Calculated properties

## Mn8GdSr7Se8O48 (P1)
r2SCAN+U results
formation energy: -1.85 eV per atom

## SnSr2 (Pnma)
r2SCAN+rVV10 results
formation energy: -0.77 eV per atom

## Zr3Ca2O8 (C2/m)
r²SCAN results
formation energy: -3.57 eV per atom

## Bi3Au2La5Sb2 (P-3m1)
r2SCAN+D4 results
formation energy: -1.18 eV per atom

## Ag15Pd (P-6m2)
r2SCAN+rVV10 results
formation energy: -0.01 eV per atom

## Ti7Hf15RhBiO48 (Cmm2)
r2SCANh results
formation energy: -3.40 eV per atom

## orthorhombic SnCa2
r2SCAN+rVV10 results
formation energy: -0.78 eV per atom

## Sn2MnVSb2 (F222)
r2SCAN+rVV10 results
formation energy: -0.07 eV per atom